{"formula": "orthorhombic Ga5AlAs6", "sg": "Pmm2, No. 25", "xc": "GFN1-xTB (tight binding)", "mean atomic volume [Å^3/atom]": 23.7}
{"formula": "rhombohedral WCu", "sg": "R-3m, No. 166", "xc": "PBE", "mean atomic volume [Å^3/atom]": 14.5}